First-principles data

amorphous oxide of Ga and Zn in the atomic ratio 1:1, Ga atom (bonded to 4 O; to 5 O without the defect; 3.51 Å from the defect) at an O vacancy holding one H (charge +1; as H on metal; the missing O was bonded to 1 Ga and 3 Zn; nearest metals Zn at 1.7 Å, Zn at 1.8 Å, Zn at 2.6 Å, Ga at 3.2 Å and Ga at 3.2 Å) by r²SCAN (remark: not checked against measurements; a learned potential made the glass; includes a lasting rearrangement of the glass; without the cell's charged background, about 0.2 eV higher per unit of positive charge; with the core hole its sign may differ) → initial-state chemical shift of the Ga 1s binding energy from its mean in the defect-free film 0.31 eV, initial-state contribution to the Ga 1s binding energy shift, referenced to the same atom with no defect present 0.20 eV